Computed values

surface reaction Al(CH3)3* → Al(CH3)2* + CH3* on η2 CuAl(001) (Al/Cu termination, b < c < a setting) by harmonic transition-state theory on optB88-vdW//rev-vdW-DF2 (remark: the same calculation in rev-vdW-DF2 missed its lab check on barriers) -> log₁₀ of the forward rate constant kf (s⁻¹) at 200 °C 12.5, log₁₀ of the forward rate constant kf (s⁻¹) at 300 °C 12.6, log₁₀ of the forward rate constant kf (s⁻¹) at 400 °C 12.6, log10 of the site-normalized backward rate constant in s⁻¹ at unit coverages, 300 °C 9.0, log10 of the probability of reaction per surface impingement from the gas at 300 °C 0.0
MoOCl4(ads) → MoCl4(ads) + O(ads) on Mo(321) at a B precoverage of 16.2 nm⁻², 1.11 nm² cell by harmonic transition-state theory on optB88-vdW//rev-vdW-DF2 (remark: the same calculation in rev-vdW-DF2 missed its lab check on clean surfaces' barriers; it may split as it lands; the search may have missed a lower arrangement of the layer; the barrier may be far too high, as the top wasn't joined to the reactant; no saddle, as the path falls straight to the products; may be too fast, as any rise to the separated fragments isn't counted) -> log₁₀ of the forward rate constant kf (s⁻¹) at 200 °C 6.2, log₁₀ of the forward rate constant kf (s⁻¹) at 300 °C 7.3, log₁₀ of the forward rate constant kf (s⁻¹) at 400 °C 8.0